Calculated properties

formula; space group; system; theory; remark; magnetization M [Bohr magnetons per atom]
CrGa₂S₄; P3̄m1; -0.75% biaxial strain parallel to (0001); r²SCAN; -; 0.56
MgScCo₂Ni₂; Imm2; -; GGA-PBEsol; -; 0.37
MgVO₃; Cmcm; under uniaxial strain of -3% in the [001] direction, other dimensions fixed; rSCAN; -; 0.20
MgCo₅; P6̄2m; constrained to the MgRh₅ lattice; LDA; doubtful: a control may not isolate what it is meant to, or may not be quite as described; 1.35
Sc₂CrAuC; P4/mmm; 4 GPa; r2SCAN+SOC; -; 0.48
L10 PtMn; -; (110) plane strained biaxially by +2.25%, remaining dimensions unchanged; TM; -; 0.00
kagome-staircase Ni₃V₂O₈; -; -; r²SCAN; -; 0.46
wolframite-type NiMoO4; P2/c; +1.2% uniaxial strain along [100]; r2SCAN+rVV10; not the ground state; 0.33